Task: estimate the DFT (r2SCAN) result for MgZn4S3Te2 (Imm2, No. 44) (+2% uniaxial strain along [100], other dimensions held).
Answer: calculated band gap 1.6 eV

Q: What does r2SCANh give for Sn2Ge7Si3 (P3m1, No. 156) (remark: doubtful)?
A: The calculated band gap is 0.2 eV.

Task: estimate the DFT (PBEsol) result for NbCoAg (P6_3/mmc, No. 194).
Answer: calculated band gap 0.0 eV

Task: estimate the DFT (r2SCAN) result for cobalt digermanide (P-62m, No. 189).
Answer: calculated band gap 0.0 eV
As measured, CoGe2 (phase not stated) has a band gap of 0 eV (metallic, no gap).

Q: What does optB88-vdW give for CdZnSnO4 (Imma, No. 74)?
A: The calculated band gap is 0.5 eV.

Task: estimate the hybrid DFT (HSE06) result for AlBiO3 (C2/m, No. 12) (+2% biaxial strain in the (001) plane).
Answer: calculated band gap 3.8 eV

Q: What does hybrid DFT (HSE06) give for Ge4SSeTe2 (R3m)?
A: The calculated band gap is 0.5 eV.

Q: What does HISS give for Pb3Sn2Se2Te3 (R3m, No. 160)?
A: The calculated band gap is 0.6 eV.

Task: estimate the DFT (r2SCAN) result for In2GaPSb2 (P3m1, No. 156) (on the lattice of In2GaAsSb2).
Answer: calculated band gap 0.0 eV

Task: estimate the SCAN+rVV10 result for La2C2N4ClF (Pm, No. 6).
Answer: calculated band gap 3.7 eV

Task: estimate the OFR2 result for Ga2AlAsSb2 (I-4m2, No. 119).
Answer: calculated band gap 0.0 eV

Task: estimate the hybrid DFT (HSE06) result for Ti3WCN (Imm2).
Answer: calculated band gap 0.0 eV

Task: estimate the DFT (LDA) result for indium(III) oxide (P6_3/mmc, No. 194) (at 4 GPa).
Answer: calculated band gap 0.9 eV
Measurements on In2O3 (cubic, Ia-3) at ambient pressure find a band gap of 2.8 eV (direct).

Task: estimate the hybrid DFT (HSE06) result for LuNbS3O (C2, No. 5).
Answer: calculated band gap 1.6 eV

Task: estimate the r2SCAN+D3(BJ) result for SiH (R-3m, No. 166).
Answer: calculated band gap 2.4 eV

Task: estimate the LAK result for dititanium carbide (Pbcn, No. 60).
Answer: calculated band gap 0.0 eV